Calculated properties

compound, system, method, remark, activation barrier from the adsorbed reactant [eV]
elementary step (CH3)3CNH2* → CH3C(CH2)(CH3)NH2* + H* on Cl-covered Mo(110) with 8.0 preadsorbed Cl atoms per nm², in-plane cell area 1.12 nm², RPBE//rev-vdW-DF2, "the layer rearranges into a higher form than its reference, and a lower one may exist; the barrier may be too high, as the path starts above the reactants' lowest state; the reactant is unbound in this method, so this means little", 1.94